DFT results

Crystal  Symmetry  Case  Functional  Remark  Result
FePS  P2₁/c  at a temperature of 600 K  r2SCAN  -  κ_ph 29 W m-1 K-1; isotopically pure lattice thermal conductivity 30 W m-1 K-1; polycrystalline lattice thermal conductivity (100 nm grain size) 21 W m-1 K-1; lattice thermal diffusivity (D_lat) 9.7 mm²/s; volumetric specific heat at constant volume 3.01 MJ/(m³ K); heat-capacity-weighted anharmonic linewidth-to-frequency ratio in percent 0.34
Gd₇LuO₁₂  I2₁2₁2₁  at a temperature of 300 K  r2SCAN  -  median free path of the heat carriers 140 nm; median group speed of heat-conducting phonon modes 2.6 km/s; median τ of heat-carrying phonons 45 ps
Cs₂HgO₂  I4/mmm  -  r2SCAN+rVV10 and r2SCAN  -  electron Fröhlich parameter α_e 4.40; stabilisation energy of the electron polaron 114 meV; electron polaron mass 2.9 m_e; Fröhlich polaron coupling constant for holes 6.52; average LO phonon energy 25 meV
Cd₄SeS₃  R3m  -  r2SCAN and r2SCAN+rVV10  signs depend on the cell's orientation  ionic Pockels coefficient r33 -1.16 pm/V; ionic Pockels coefficient r22 -0.88 pm/V; ionic Pockels coefficient r13 0.62 pm/V; ionic Pockels coefficient r51 0.60 pm/V
n = 2 Ruddlesden–Popper Sr₃Ti₂O₇  -  -  r2SCAN  -  wavenumber of the most intense infrared band 93 cm-1; I_IR of the strongest band 5760 km/mol; total infrared absorption intensity 19792 km/mol; frequency of the highest polar LO mode 742 cm-1
mu-Ta₇Fe₆  -  -  r2SCAN  -  average linear thermal expansion coefficient at 1000 K 6.3 ppm/°C; average linear thermal expansion coefficient at 1300 K 6.3 ppm/°C
CaPtSbO₆  P3̄1c  -  r2SCAN  -  mean force-constant self-term for Ca 98 N/m; mean force-constant self-term for Pt 730 N/m; mean force-constant self-term for Sb 438 N/m; mean force-constant self-term for O 216 N/m
gallium tantalate  Cmmm  at a temperature of 300 K  r2SCAN  -  phonon frequency at 50% of cumulative κ_lat (grain size 100 nm) 123 cm-1; phonon frequency at 90% of cumulative κ_lat (grain size 100 nm) 309 cm-1